Simulation summary

Crystal & Case & Method & Remark & C 1s BE (vs. E_vac of the adsorbate-free surface, one-point calibration to experiment) [eV] \\
\hline
amorphous SiO2 with 4.1 OH per nm² & C atom (in C3H7AlO; bonded to 3 H and C; one of 2 alike) of the adsorbed product of the step O-H* + O-AlMe(OiPr)* → (O)2Al(OiPr)* + CH4 (earlier: AlMe2(OiPr) monomer binds at O-H and loses Me as CH4), coverage 0.69 per nm² & r2SCAN ΔSCF on r2SCAN+rVV10 geometries & its lab check passed, but had no case like this; one small patch, and a learned potential made the glass; the surface is metastable, as it has a lower form; the product may have lower forms & 290.71 \\